When HgCu2SbS4 in Fmm2 is calculated with r2SCAN meta-GGA, the atomic volume is 22.0 Å^3/atom.

When Nb5MoSi2 in P-4m2 is calculated with r2SCAN meta-GGA, the atomic volume is 16.2 Å^3/atom.

When Y4InSe2S in I4/mmm is calculated with r2SCAN+D3(BJ), the atomic volume is 24.4 Å^3/atom.

When Hg4PoTe3 in Pm-3m is calculated with HSE06 hybrid DFT, the atomic volume is 28.6 Å^3/atom.

We ran GGA-PBEsol on OsSbTe in P21/c and found that its atomic volume is 22.0 Å^3/atom.

When Nb2V3Ru3 in Cmmm is calculated with GGA-PBEsol, the atomic volume is 14.2 Å^3/atom.

When Mg5Pt6Al in Immm is calculated with GGA-PBEsol, the atomic volume is 15.1 Å^3/atom.

When RbKPb2Sb2 in Cm is calculated with GGA-PBEsol, the atomic volume is 38.4 Å^3/atom.